Simulation summary

Neutral antisite iron on the gallium sublattice (Fe_Ga) (next to 10 Fe and 2 Ga) in Fe5Ga3 (Cmmm) (32-atom cell) was studied in r²SCAN, where its density of states within about 0.4 eV of the Fermi level equals 0.515 states/eV per atom, its spin polarisation near the Fermi level equals -36.61 %, its net spin moment of the cell equals 54.82 μB and its largest spin moment on one atom equals 2.884 μB. An iron-on-manganese substitution (Fe_Mn) in Mn3Co (P63/mmc) (1 in 18) was studied in r²SCAN, where its density of states within about 0.4 eV of the Fermi level equals 1.039 states/eV per atom. Within GGA-PBEsol, a neutral Zn-on-W antisite in HfWZn4 (F-43m) (24-atom cell) is found to have a density of states within about 0.4 eV of the Fermi level of 0.427 states/eV per atom. Within r²SCAN, NaNiO6I (P312) is found to have a theoretical smallest direct gap of 1.845 eV. Rb2Te5 (C2/m) was studied in HSE12, where its theoretical smallest direct gap equals 1.572 eV. A bromine-on-iodine substitution (Br_I) (2-fold site) in a sheet of scandium oxyiodide (25% Br) was studied in HSE, where its lattice constant a equals 3.845 Å, its lattice constant b equals 7.161 Å, its height between the outermost atoms equals 6.200 Å, its mean distance from the doped site to its 2 nearest neighbours equals 2.687 Å and its change in area per atom equals -1.003 %. Within r2SCAN+D4, the (110) surface of Cd2OSe (I-42d) (5.9 Å film) is found to have an electron affinity of 4.31 eV. Within LDA, InGaCrAlO6 (R3) is found to have a theoretical band gap of 1.16 eV. The (001) face of Y2Pt6Al (C2/m) (6.0 Å film) was studied in r2SCAN+SOC, where its theoretical band gap equals 0.00 eV. The (100) surface of ZrAgAl (I4mm) (10.6 Å film) was studied in GGA-PBEsol, where its surface energy equals 1.90 J/m². Within LDA, CaPt3B (P-6m2) is found to have a density of states within about 0.4 eV of the Fermi level of 0.222 states/eV per atom. Within GGA-PBEsol, Sn substituting for Al (9-fold site) in La3NiAl5 (P31m) (1 in 15) is found to have a substitution energy of -0.73 eV.